r2SCAN+rVV10//rev-vdW-DF2 gives solid Ga(C8H20N3)H2 (C8H20N3 has SMILES CN(C)CC[N-]CCN(C)C) (molecular crystal, space group Pbcn, 4 formula units per primitive cell) (remark: the same calculation in rev-vdW-DF2 missed its lab check on differences between like compounds) a magnitude of the static lattice energy (vibrations neglected) of 90.7 kJ/mol and a sublimation enthalpy at 298 K from the static energy with a −2RT correction of 85.7 kJ/mol.